DFT results

Crystal; Space group; Functional; Remark; Theoretical energy gap [eV]
NdPdScSe3; P21/m; hybrid DFT (HSE06); 4f levels left out; 0.00
CsFe2Cl8; C2/m; r2SCAN+U+rVV10; -; 0.00
Y2AuZn3Ga4; P-4m2; DFT (r2SCAN); -; 0.00
Sr2PdAl2; C2/c; DFT (r2SCAN); -; 0.00